LiGe2P3 (Cc) by r²SCAN → theoretical E_gap 0.79 eV
Al2GeIn2MgO8 (Cm) by DD-r2SCANH → theoretical E_gap 3.71 eV
hcp Ar, at 2 GPa by HSE06+D3 → theoretical E_gap 10.60 eV; vs experimental value: Ar (solid) at ambient pressure: band gap 14.2 eV (direct)
molybdenum nickel antimonide (MoNi9Sb2) (P4/mmm) by MS2 → theoretical E_gap 0.00 eV
Fe-Co-Rh compound Fe5CoRh2 (I4/mmm), -0.75% biaxial strain parallel to (001) by DFT-LDA → theoretical E_gap 0.00 eV
Al4As4GaInN2 (C2/m) by HSE → theoretical E_gap 0.00 eV
Mg3RuPd2Sn3 (P-62m) by HSE → theoretical E_gap 0.00 eV
Nb-Cu compound NbCu (P4/mmm) by GGA-PBEsol → theoretical E_gap 0.00 eV